First-principles data

According to HSE, Pt4Pd6LiCu in I4/mmm has a formation energy from the elements of -0.14 eV per atom.